DFT (PBEsol) predicts that the (100) surface of CaNi2Si2 in I4/mmm (5.9 Å film) has an average nearest-neighbor distance of 2.376 angstrom, an extent of the slab's atomic coordinates along the surface normal of 4.112 angstrom and a shortest nearest-neighbor distance of 2.189 angstrom. DFT (PBEsol) gives the (101) Zr₂Ni surface in I4/mcm, tetragonal (6.0 Å thick film) an average nearest-neighbor distance of 2.587 angstrom, an extent of the slab's atomic coordinates along the surface normal of 4.516 angstrom and a shortest nearest-neighbor distance of 2.539 angstrom. DFT (PBE) predicts that the (11-20) surface of Cd5SSe2Te2 in R3m (6.7 Å film) has an average nearest-neighbor distance of 2.657 angstrom, an extent of the slab's atomic coordinates along the surface normal of 5.172 angstrom and a shortest nearest-neighbor distance of 2.496 angstrom. DFT (r2SCAN) predicts that the (100) PdNiInSb surface in Pmn2₁, orthorhombic (7.3 Å thick film) has an average nearest-neighbor distance of 2.547 angstrom, an extent of the slab's atomic coordinates along the surface normal of 5.987 angstrom and a shortest nearest-neighbor distance of 2.426 angstrom. DFT (PBE) predicts that the (112̄0) TaNbN₂ surface in P6̄m2, hexagonal (8.9 Å thick film) has an average nearest-neighbor distance of 2.117 angstrom, an extent of the slab's atomic coordinates along the surface normal of 7.415 angstrom and a shortest nearest-neighbor distance of 2.012 angstrom. DFT (PBEsol) predicts that the (100) FeB-type ZrGe surface (3.5 Å thick film) has an average nearest-neighbor distance of 2.648 angstrom, an extent of the slab's atomic coordinates along the surface normal of 1.893 angstrom and a shortest nearest-neighbor distance of 2.648 angstrom. DFT (r2SCAN) predicts that the (010) AgTlSe surface in Pnma, orthorhombic (4.6 Å thick film) has an average nearest-neighbor distance of 2.721 angstrom, an extent of the slab's atomic coordinates along the surface normal of 3.637 angstrom and a shortest nearest-neighbor distance of 2.569 angstrom. DFT (r2SCAN) predicts that the (10-10) surface of Sc2InN3 in P-3m1 (11.1 Å film) has an average nearest-neighbor distance of 2.126 angstrom, an extent of the slab's atomic coordinates along the surface normal of 10.08 angstrom and a shortest nearest-neighbor distance of 1.997 angstrom. DFT (r2SCAN) gives the (112̄0) rhombohedral perovskite LaAlO₃ surface (8.0 Å thick film) an average nearest-neighbor distance of 1.961 angstrom, an extent of the slab's atomic coordinates along the surface normal of 7.364 angstrom and a shortest nearest-neighbor distance of 1.813 angstrom. DFT (PBE) predicts that the (001) NaMnF₄ surface in P2₁/c, monoclinic (8.4 Å thick film) has an average nearest-neighbor distance of 1.927 angstrom, an extent of the slab's atomic coordinates along the surface normal of 7.183 angstrom and a shortest nearest-neighbor distance of 1.823 angstrom. rev-vdW-DF2 predicts that a two-dimensional crystal of SnBiSbTe₄ in R3m, rhombohedral (number of layers: 2) has an average nearest-neighbor distance of 3.096 angstrom, a geometric thickness (center to center of the outermost atoms) of 25.17 angstrom and an average interlayer distance d of 13.97 angstrom. DFT (PBEsol) gives the (11-20) surface of alpha-NiS in P63/mmc (6.8 Å film) an average nearest-neighbor distance of 2.206 angstrom, an extent of the slab's atomic coordinates along the surface normal of 6.471 angstrom and a shortest nearest-neighbor distance of 2.206 angstrom. DFT (PBEsol) gives the (001) NaLaO₂ surface in I4₁/amd, tetragonal (8.5 Å thick film) an average nearest-neighbor distance of 2.373 angstrom, an extent of the slab's atomic coordinates along the surface normal of 5.766 angstrom and a shortest nearest-neighbor distance of 2.321 angstrom. DFT (PBEsol) gives the (110) CoAl₇ surface in P2/m, monoclinic (7.2 Å thick film) an average nearest-neighbor distance of 2.579 angstrom, an extent of the slab's atomic coordinates along the surface normal of 6.410 angstrom and a shortest nearest-neighbor distance of 2.413 angstrom. DFT-LDA predicts that the (110) Ta₂O₅ surface in Cmmm, orthorhombic (3.7 Å thick film) has an average nearest-neighbor distance of 1.881 angstrom, an extent of the slab's atomic coordinates along the surface normal of 2.325 angstrom and a shortest nearest-neighbor distance of 1.817 angstrom. DFT (r2SCAN) predicts that the (110) NaSbO₂ surface in C2/c, monoclinic (9.2 Å thick film) has an average nearest-neighbor distance of 2.049 angstrom, an extent of the slab's atomic coordinates along the surface normal of 7.303 angstrom and a shortest nearest-neighbor distance of 1.962 angstrom.